{"compound": "aqueous Hf(OH)3-OHf(OH)3 + H3PO4 reaction (Hf–O cleavage, HfO2 cluster model)", "system": "1 extra explicit water, etchant concentration 1 mol dm⁻³, route on which the metal binds the new group first", "method": "ωB97M-V/C-PCM//B3LYP-D4", "remark": "this method missed its lab check; the metal has fewer neighbors than in many solids, so may react far more easily than its film; the metal may hold too few waters; ωB97M-V's barriers on metals are below measured ones; forms with a further bridge, which can be much lower, were left out", "activation free energy at 25 °C (largest rise from the reactants or any earlier minimum, on or off the pathway) [kJ mol⁻¹]": 86.5, "common logarithm of the transition-state theory (TST) rate per bond per second in 1 molar etchant at 25 °C": -2.4}
{"compound": "aqueous cleavage of the Si-Ge bond of Si(OH)-Ge at a corner of a ten-atom cage cut from silicon and capped with H, as on a (111) face, with Si elsewhere (a cluster model of SiGe) by HF", "system": "associative pathway, 3 additional explicit waters, etchant concentration 1 mol/L", "method": "ωB97M-V/C-PCM//B3LYP-D4", "remark": "this method missed its lab check; rough, as its top isn't a saddle; ωB97M-V's barriers for Ge and SiGe are far above those from measured etch rates", "free energy of activation ΔG_act (25 °C, max. rise from reactants or any prior minimum) [kJ mol⁻¹]": 74.9, "common logarithm of the transition-state theory (TST) rate per bond per second in 1 molar etchant at 25 °C": -0.3}
{"compound": "the aqueous cleavage of the W-O bond of WO2(OH)-OWO2OH (a cluster model of WO3) by H2PO4⁻", "system": "3 further explicit waters, etchant at 1 mol/L, an alternative to the lowest path found, a path on which the metal first binds the new group", "method": "ωB97M-V/SMD//B3LYP-D4", "remark": "this method missed its lab check; the metal has fewer neighbors than in many solids, so may react far more easily than its film; the metal may hold too few waters; ωB97M-V's barriers on metals are below measured ones; forms with a further bridge, which can be much lower, were left out", "free energy of activation ΔG_act (25 °C, max. rise from reactants or any prior minimum) [kJ mol⁻¹]": 43.8}
{"compound": "the aqueous cleavage of the Sc-O bond of ScCl2(H2O)-OSc(OH)2(H2O) (a cluster model of Sc2O3) by F⁻", "system": "3 further explicit waters, etchant at 1 mol/L, a path on which the metal first binds the new group", "method": "ωB97M-V/SMD//B3LYP-D4", "remark": "this method missed its lab check; another path, with a much lower barrier, may be taken instead; the metal has fewer neighbors than in many solids, so may react far more easily than its film; the metal may hold too few waters; ωB97M-V's barriers on metals are below measured ones; forms with a further bridge, which can be much lower, were left out", "free energy of activation ΔG_act (25 °C, max. rise from reactants or any prior minimum) [kJ mol⁻¹]": 51.1, "common logarithm of the transition-state theory (TST) rate per bond per second in 1 molar etchant at 25 °C": 3.8}
{"compound": "the aqueous cleavage of the Ta-O bond of TaO(OH)2-OTaO(OH)2 (a cluster model of Ta2O5) by NH3", "system": "3 further explicit waters, etchant at 1 mol/L, a path on which the metal first binds the new group", "method": "PBE0-D3(BJ)/SMD//B3LYP-D4", "remark": "this method missed its lab check; the metal has fewer neighbors than in many solids, so may react far more easily than its film; the metal may hold too few waters; ωB97M-V's barriers on metals are below measured ones; forms with a further bridge, which can be much lower, were left out", "activation free energy at 25 °C (largest rise from the reactants or any earlier minimum, on or off the pathway) [kJ mol⁻¹]": 61.2, "common logarithm of the transition-state theory (TST) rate per bond per second in 1 molar etchant at 25 °C": 2.1}
{"compound": "Si-N bond-breaking reaction in wet etching of silicon nitride by aqueous F⁻ (cluster model Si(NH2)F2-N(SiH3)2)", "system": "associative pathway, second alternative to the lowest one located, 3 additional explicit waters, etchant concentration 1 mol/L", "method": "DLPNO-CCSD(T)/CBS//B3LYP-D4 plus ωB97M-V/SMD solvation", "remark": "this method missed its lab check; ωB97M-V's Si-N barriers are far below those from measured etch rates", "free energy of activation ΔG_act (25 °C, max. rise from reactants or any prior minimum) [kJ mol⁻¹]": 76.5}
{"compound": "Si-N cleavage reaction in silicon nitride wet etching by aqueous H2PO4⁻ (model cluster Si(NH2)(OH)2-N(SiH3)2)", "system": "associative pathway, 3 additional explicit waters, etchant concentration 1 mol/L", "method": "LC-ωPBE-D3(BJ)/SMD//B3LYP-D4", "remark": "this method missed its lab check; probably overstates the barrier, as another protonated group would leave first; ωB97M-V's Si-N barriers are far below those from measured etch rates", "free energy of activation ΔG_act (25 °C, max. rise from reactants or any prior minimum) [kJ mol⁻¹]": 41.7, "common logarithm of the transition-state theory (TST) rate per bond per second in 1 molar etchant at 25 °C": 5.5}
{"compound": "aqueous cleavage of the Si-O bond of SiF-O at a corner of the prism Si6O9, on the edge between its two triangles, whose other corners bear H (a cluster model of SiO2) by water (helped by H3PO4)", "system": "associative pathway, 3 additional explicit waters, etchant concentration 1 mol/L", "method": "r2SCAN-D4/SMD//B3LYP-D4", "remark": "this method missed its lab check", "free energy of activation ΔG_act (25 °C, max. rise from reactants or any prior minimum) [kJ mol⁻¹]": 59.2, "common logarithm of the transition-state theory (TST) rate per bond per second in 1 molar etchant at 25 °C": 2.4}
{"compound": "F⁻ attack on a SiF3-OSiH3 cluster representing SiO2 with Si–O bond rupture in aqueous medium", "system": "1 further explicit water, etchant at 1 M, a competing associative pathway, the lowest found being a different one", "method": "LC-ωPBE-D3(BJ)/SMD//B3LYP-D4", "remark": "this method missed its lab check; rough, as a constrained structure stands in for a saddle; with so few waters the barrier may be far off", "free energy of activation ΔG_act (25 °C, max. rise from reactants or any prior minimum) [kJ mol⁻¹]": 78.4}
{"compound": "aqueous Sc(OH)F(H2O)-OSc(OH)2(H2O) + HF reaction (Sc–O cleavage, Sc2O3 cluster model)", "system": "microsolvated by 3 extra waters, 1 mol/L etchant, metal binds the entering ligand first", "method": "PBE0-D3(BJ)/SMD//B3LYP-D4", "remark": "this method missed its lab check; the metal has fewer neighbors than in many solids, so may react far more easily than its film; the metal may hold too few waters; ωB97M-V's barriers on metals are below measured ones; forms with a further bridge, which can be much lower, were left out", "free energy of activation ΔG_act (25 °C, max. rise from reactants or any prior minimum) [kJ mol⁻¹]": 39.8, "common logarithm of the transition-state theory (TST) rate per bond per second in 1 molar etchant at 25 °C": 5.8}
{"compound": "Hf(OH)3-NH2 + HF/H3O⁺ reaction (aq, Hf–N cleavage, cluster model of oxidized Hf nitride surface)", "system": "3 additional explicit water molecules, 1 M preassociated etchant, incoming ligand binds to the metal first", "method": "PBE0-D3(BJ)/SMD//B3LYP-D4", "remark": "this method missed its lab check; the metal has fewer neighbors than in many solids, so may react far more easily than its film; the metal may hold too few waters; ωB97M-V's barriers on metals are below measured ones", "free energy of activation ΔG_act (25 °C, max. rise from reactants or any prior minimum) [kJ mol⁻¹]": 45.3, "lg(k/s⁻¹) per bond from Eyring theory at 25 °C and c(preassociated etchant) = 1 mol/L": 4.9}
{"compound": "Si-N bond breaking by aqueous NH4⁺/HF2⁻ etchant in the Si nitride model cluster Si(NH2)F2-N(SiH3)2", "system": "extra explicit H2O: 3, etchant: 1 mol/L, preassociated, mechanism: associative", "method": "r2SCAN-D4/SMD//B3LYP-D4", "remark": "this method missed its lab check; probably overstates the barrier, as another protonated group would leave first; ωB97M-V's Si-N barriers are far below those from measured etch rates", "free energy of activation ΔG_act (25 °C, max. rise from reactants or any prior minimum) [kJ mol⁻¹]": 40.6, "lg(k/s⁻¹) per bond from Eyring theory at 25 °C and c(preassociated etchant) = 1 mol/L": 5.7}
{"compound": "germanium–germanium bond cleavage of GeH2(OH)–GeH3 by HF with H3O⁺ in water, modelling germanium", "system": "with 3 extra waters treated explicitly, 1 mol L⁻¹ preassembled etchant, direct pathway involving no adduct", "method": "ωB97M-V/SMD//B3LYP-D4", "remark": "this method missed its lab check; ωB97M-V's barriers for Ge and SiGe are far above those from measured etch rates", "free energy of activation ΔG_act (25 °C, max. rise from reactants or any prior minimum) [kJ mol⁻¹]": 153.9, "lg(k/s⁻¹) per bond from Eyring theory at 25 °C and c(preassociated etchant) = 1 mol/L": -14.2}
{"compound": "aqueous cleavage of the B-O bond of [BF3-OSiH3]⁻ (a cluster model of borosilicate glass) by water (helped by H3PO4)", "system": "3 additional explicit waters, 1 M etchant, alternative (not the lowest) path, dissociative mechanism", "method": "LC-ωPBE-D3(BJ)/SMD//B3LYP-D4", "remark": "this method missed its lab check; rough, as a constrained structure stands in for a saddle", "free energy of activation ΔG_act (25 °C, max. rise from reactants or any prior minimum) [kJ mol⁻¹]": 141.8}
{"compound": "HF2⁻-mediated Ge–O bond scission in the GeO2 model cluster Ge(OH)3-OGe(OH)3 in water", "system": "with 1 more explicit water and 1 M etchant, adduct-forming associative path", "method": "LC-ωPBE-D3(BJ)/SMD//B3LYP-D4", "remark": "this method missed its lab check; with so few waters the barrier may be far off", "free energy of activation ΔG_act (25 °C, max. rise from reactants or any prior minimum) [kJ mol⁻¹]": 27.6, "common logarithm of the transition-state theory (TST) rate per bond per second in 1 molar etchant at 25 °C": 7.9}
{"compound": "aqueous cleavage of the Si-Sb bond of SiH2(OH)-SbH2 (a cluster model of antimony-doped silicon) by HF2⁻ with NH4⁺", "system": "extra explicit H2O: 3, etchant: 1 mol/L, preassociated, mechanism: associative", "method": "LC-ωPBE-D3(BJ)/SMD//B3LYP-D4", "remark": "this method missed its lab check", "free energy of activation ΔG_act (25 °C, max. rise from reactants or any prior minimum) [kJ mol⁻¹]": 47.6, "lg(k/s⁻¹) per bond from Eyring theory at 25 °C and c(preassociated etchant) = 1 mol/L": 4.5}